Computed values

Sc2W2C3 (C2/m) / r²SCAN / intensity reflection coefficient at 450 nm: 40 % / intensity reflection coefficient at 550 nm: 46 % / intensity reflection coefficient at 633 nm: 48 % / intensity reflection coefficient at 650 nm: 48 %
MgPtSn2 (P21/m) / r²SCAN / intensity reflection coefficient at 450 nm: 61 % / intensity reflection coefficient at 550 nm: 61 % / intensity reflection coefficient at 633 nm: 61 % / intensity reflection coefficient at 650 nm: 61 %
Ra2ScIrO6 (Fm-3m) / r²SCAN / intensity reflection coefficient at 450 nm: 12 % / intensity reflection coefficient at 550 nm: 22 % / intensity reflection coefficient at 633 nm: 21 % / intensity reflection coefficient at 650 nm: 21 %
La3Pt8Sb (R3m) / r²SCAN / intensity reflection coefficient at 450 nm: 53 % / intensity reflection coefficient at 550 nm: 53 % / intensity reflection coefficient at 633 nm: 52 % / intensity reflection coefficient at 650 nm: 52 %
Nb3VMo4 (Pmmm) / r²SCAN / intensity reflection coefficient at 450 nm: 57 % / intensity reflection coefficient at 550 nm: 59 % / intensity reflection coefficient at 633 nm: 58 % / intensity reflection coefficient at 650 nm: 59 %
BaSrCuGeSi2 (Fmmm) / r²SCAN / intensity reflection coefficient at 450 nm: 41 % / intensity reflection coefficient at 550 nm: 42 % / intensity reflection coefficient at 633 nm: 39 % / intensity reflection coefficient at 650 nm: 39 %
Sc2Au4Zn5 (Fmmm) / r²SCAN / intensity reflection coefficient at 450 nm: 51 % / intensity reflection coefficient at 550 nm: 56 % / intensity reflection coefficient at 633 nm: 60 % / intensity reflection coefficient at 650 nm: 60 %
Cu2GeS3 (copper germanium sulfide) (P31m) / r²SCAN / intensity reflection coefficient at 450 nm: 29 % / intensity reflection coefficient at 550 nm: 33 % / intensity reflection coefficient at 633 nm: 32 % / intensity reflection coefficient at 650 nm: 32 %